formula; symmetry; case; functional; remark; result
CsRbPdSe2; Imm2; -; r²SCAN+SOC; doubtful: it includes the strain energy of another functional's geometry; heat of formation -1.05 eV atom⁻¹
NbNiGe; I4/mmm; -; DFT-PBEsol; -; calculated E_gap 0.00 eV
Co₃Pd; P6₃/mmc; -; MACE-MPA-0 (machine-learned potential); -; "elastic stiffness constant C44 70.05 GPa; Poisson's ratio (Hill) 0.304; aggregate compressional wave velocity V_P 5.497 km s⁻¹; S-wave velocity of the polycrystalline material 2.918 km s⁻¹; Debye temperature derived from elastic moduli 421.9 K"
Al₁₀As₈BiP; P4̄; -; DFT-r2SCAN; -; conduction-band effective mass 0.30 m_0
PtSe2; R-3m; sheet, 2 layers; HSE12s; -; calculated min. direct gap 1.764 eV
MoPtNi₂; I4/mmm; neutral Mo monovacancy, 32-atom cell; DFT-r2SCAN; -; "mean radial displacement of the defect's first coordination shell (positive outward) 0.008 Å; largest displacement of a host atom 0.050 Å"
Sc₆MnBi₂; P6̄2m; Si dopant on a Bi site, 16.7% Si; BLYP; -; mean density of states in a window of roughly ±0.4 eV centred on E_F 0.864 states/eV per atom
Cu2O; P43212; (100) surface, 3.7 Å film; r²SCAN+D3(BJ)-ATM; doubtful: a label or description may not fit the structure that was computed; surface energy σ 0.85 J m⁻²
WMoSSe3; -; sheet; N12-SX; -; "calculated largest spacing between adjacent energy levels near the Fermi level 2.272 eV; calculated gap between the highest occupied and lowest unoccupied levels 2.272 eV"
AgAuAl₂O₄; P6̄m2; (112̄0) facet, 7.2 Å film; mBEEF; -; CBM depth below vacuum 3.81 eV
MnAu₅Cu₂; Pbam; neutral Au on the Cu site, 32-atom cell; DFT-PBEsol; -; "mean density of states in a window of roughly ±0.4 eV centred on E_F 0.361 states/eV per atom; spin polarization near E_F -22.03 %; cell spin magnetic moment 16.44 μ_B; maximum local spin moment 3.920 μ_B"
K₂Al₂SeS₃; P1; -; PET-OMat-S (machine-learned potential); -; "S-wave velocity of the polycrystalline material 1.933 km s⁻¹; Debye temperature derived from elastic moduli 208.7 K"
Hf₂CuGe; P2₁/m; (010) facet, 3.7 Å film; DFT-r2SCAN; -; "nearest-neighbor distance averaged over all atoms 2.577 Å; film thickness t from the outermost nuclear positions 2.274 Å; shortest interatomic distance 2.572 Å"
NdH₂O₂Cl; P2₁/m; -; PBEsol+U; -; "calculated largest spacing between adjacent energy levels near the Fermi level 3.992 eV; calculated gap between the highest occupied and lowest unoccupied levels 3.992 eV"
Cu2CdGeS2Se2; C2; -; DFT (LDA); -; calculated gap between the highest occupied and lowest unoccupied levels 0.098 eV
TiPtGe2; Pmc21; (010) surface, 6.4 Å film; DFT-PBEsol; -; surface energy σ 1.53 J m⁻²
ZrCoSi; Pnma; (001) surface, 14.1 Å film; DFT-PBEsol; -; electron work function 3.52 eV
Hf₄NbC₄; I4/m; neutral C monovacancy, 36-atom cell, from the pure elements; MACE-MPA-0 (machine-learned potential); -; formation enthalpy 2.06 eV
AuGeAs₂; I4̄2d; neutral Ge monovacancy, 32-atom cell; DFT-r2SCAN; -; mean density of states in a window of roughly ±0.4 eV centred on E_F 0.473 states/eV per atom
Ti4SnBiN2; P-6m2; -; HISS; -; mean density of states in a window of roughly ±0.4 eV centred on E_F 0.390 states/eV per atom
YHf₂N₃; -; (112̄0) thin film, about 10 Å thick (on the ordered crystal's own axes); DFT-PBEsol; -; "a-axis length 5.617 Å; unit-cell edge length b 8.033 Å; nearest-neighbor distance averaged over all atoms 2.193 Å; thickness between the outermost atoms 8.529 Å"
Hf₅Zr₂C₃N₄; Cm; S dopant on a N site (site 3 of 4), 1 in 12; TM; doubtful: it includes the strain energy of another functional's geometry; substitution energy E_sub 1.89 eV
CsK₂Br₃; Immm; -; DFT-HSE06; -; calculated min. direct gap 5.397 eV
Ga₄AlP₃As₂; R3m; (112̄0) facet, 3.9 Å film; r²SCAN+SOC; -; CBM depth below vacuum 3.64 eV
ordered WS₀.₅Se₁.₅; P3m1; neutral W monovacancy (site 1 of 4), 48-atom cell; vdW-DF2; doubtful: the moment doesn't fit the electron count, so bands are partly filled on this k-mesh; calculated gap between the highest occupied and lowest unoccupied levels 0.000 eV
Ag₄Zn₂Ga₅; C2/m; (001) facet, 6.3 Å film; r²SCAN+SOC; doubtful: it includes the strain energy of another functional's geometry; surface energy σ 0.84 J m⁻²
Yb4As3; I-43d; -; DFT-HSE06; -; mean density of states in a window of roughly ±0.4 eV centred on E_F 0.518 states/eV per atom
Ni₂CuAl₃; P4/mmm; (110) facet, 8.2 Å film; DFT-PBEsol; -; electron work function 4.76 eV
TlSe-type InGaSe2; I4/mcm; (100) surface, 12.1 Å film; DFT-r2SCAN; -; electron work function 5.19 eV
SrAgZn2In; Imm2; (100) surface, 6.5 Å film; HISS; -; mean density of states in a window of roughly ±0.2 eV centred on E_F 0.415 states/eV per atom
BaSr₈MgLa₂; Imm2; -; vdW-DF-C09; -; mean density of states in a window of roughly ±0.4 eV centred on E_F 1.492 states/eV per atom
AgAu₅O₄; C2/m; -; DFT-r2SCAN; -; mean atomic volume 16.6 Å³/atom